1. La5Sb3 (P63/mcm), neutral La vacancy (V_La) (8-fold site), Sb-rich environment, 32 atoms per supercell: r²SCAN formation energy E_f -0.6 eV
2. ScInSiGeO7 (P1), neutral native Ge interstitial (Ge_i), 33-atom simulation cell, with respect to the elemental phases: GGA-PBE (remark: doubtful: it includes the strain energy of another functional's geometry) formation energy E_f 4.0 eV
3. K6Si2O7 (P21/c), neutral K vacancy (V_K) (site 1 of 3), 30-atom simulation cell, with respect to the elemental phases: WC (remark: doubtful: it includes the strain energy of another functional's geometry) formation energy E_f 3.8 eV
4. KLaTi2O6 (Cm), neutral Ti vacancy (site 1 of 2), 30-atom cell, from the pure elements: vdW-DF-C09 (remark: doubtful: it includes the strain energy of another functional's geometry) formation energy E_f 15.0 eV